orthorhombic Cu<sub>2</sub>InAlSe<sub>4</sub> (space group Ama2) by PET-OMat-S (machine-learned potential) -> formation energy from the elements -0.5 eV per atom
C4H4N8 (space group P21/c), at 2 GPa by HISS (remark: doubtful) -> hole conductivity effective mass (directional harmonic mean) 3.459 m0